First-principles data

## Sr₃Hf₂TiO₉ (space group P3̄m1), hole carriers
HSE06+SOC results
Seebeck coefficient at 600 K (doping 1e+18 per cm³): 800 μV/K
Seebeck coefficient at 600 K (doping 1e+19 per cm³): 602 μV/K
Seebeck coefficient at 600 K (doping 1e+20 per cm³): 404 μV/K
Seebeck coefficient at 600 K (doping 1e+21 per cm³): 209 μV/K

## PrAsS (space group Pnma), hole carriers
HSE06 results
Seebeck coefficient at 600 K (doping 1e+18 per cm³): -22 μV/K
Seebeck coefficient at 600 K (doping 1e+19 per cm³): 57 μV/K
Seebeck coefficient at 600 K (doping 1e+20 per cm³): 49 μV/K

## YRh₃C (space group Pm3̄m), hole carriers
r²SCAN+SOC results
remark: The undoped crystal's own electrons and holes change the coefficient by 10 μV/K or more up to 10²⁰ per cm³ at 300 K, up to 10²¹ at 600 K and up to 10²¹ at 900 K, and the second set's often at heavier doping and lower temperature too. Those values, of which some even have their sign reversed, hang on the overlap, and on giving electrons and holes the same relaxation time. r2SCAN can close a real gap. HSE06 gives these bands no gap
Seebeck coefficient at 600 K (doping 1e+18 per cm³): -12 μV/K
Seebeck coefficient at 600 K (doping 1e+19 per cm³): -11 μV/K
Seebeck coefficient at 600 K (doping 1e+20 per cm³): -9 μV/K
Seebeck coefficient at 600 K (doping 1e+21 per cm³): 31 μV/K

## Rh₂S₃ (space group Pbcn), hole carriers
r²SCAN+SOC results
remark: The undoped crystal's own electrons and holes change the coefficient by 10 μV/K or more up to 10¹⁹ per cm³ at 600 K and up to 10²⁰ at 900 K, and the second set's often at heavier doping and lower temperature too. Those values hang on the gap, and on giving electrons and holes the same relaxation time. r2SCAN usually makes a gap too narrow. HSE06 gives these bands a gap of 1.15 eV
Seebeck coefficient at 600 K (doping 1e+18 per cm³): 192 μV/K
Seebeck coefficient at 600 K (doping 1e+19 per cm³): 371 μV/K
Seebeck coefficient at 600 K (doping 1e+20 per cm³): 219 μV/K
Seebeck coefficient at 600 K (doping 1e+21 per cm³): 126 μV/K

## Zn2GeTe4 (space group I-42m), electrons
HSE06+SOC results
Seebeck coefficient at 600 K (doping 1e+18 per cm³): -508 μV/K
Seebeck coefficient at 600 K (doping 1e+19 per cm³): -315 μV/K
Seebeck coefficient at 600 K (doping 1e+20 per cm³): -156 μV/K
Seebeck coefficient at 600 K (doping 1e+21 per cm³): -65 μV/K

## KNaSe (space group Pnma), holes
r²SCAN+SOC results
Seebeck coefficient at 600 K (doping 1e+18 per cm³): 709 μV/K
Seebeck coefficient at 600 K (doping 1e+19 per cm³): 511 μV/K
Seebeck coefficient at 600 K (doping 1e+20 per cm³): 316 μV/K
Seebeck coefficient at 600 K (doping 1e+21 per cm³): 137 μV/K

## Bi₂Cu₂O₂TeS (space group P4mm), electrons in the conduction band
r²SCAN+SOC results
remark: The undoped crystal's own electrons and holes change the coefficient by 10 μV/K or more up to 10¹⁹ per cm³ at 300 K, up to 10²⁰ at 600 K and up to 10²⁰ at 900 K, and the second set's often at heavier doping and lower temperature too. Those values, of which some even have their sign reversed, hang on the gap, and on giving electrons and holes the same relaxation time. r2SCAN usually makes a gap too narrow. HSE06 gives these bands a gap of 0.27 eV
Seebeck coefficient at 600 K (doping 1e+18 per cm³): 26 μV/K
Seebeck coefficient at 600 K (doping 1e+19 per cm³): 11 μV/K
Seebeck coefficient at 600 K (doping 1e+20 per cm³): -81 μV/K
Seebeck coefficient at 600 K (doping 1e+21 per cm³): -70 μV/K

## L12 TiPt₃ (space group Pm3̄m), hole carriers
r²SCAN+SOC results
remark: The undoped crystal's own electrons and holes change the coefficient by 10 μV/K or more up to 10²¹ per cm³ at 300 K, up to 10²¹ at 600 K and up to 10²¹ at 900 K, and the second set's often at heavier doping and lower temperature too. Those values, of which some even have their sign reversed, hang on the overlap, and on giving electrons and holes the same relaxation time. HSE06 gives these bands no gap
Seebeck coefficient at 600 K (doping 1e+18 per cm³): -22 μV/K
Seebeck coefficient at 600 K (doping 1e+19 per cm³): -22 μV/K
Seebeck coefficient at 600 K (doping 1e+20 per cm³): -20 μV/K
Seebeck coefficient at 600 K (doping 1e+21 per cm³): -5 μV/K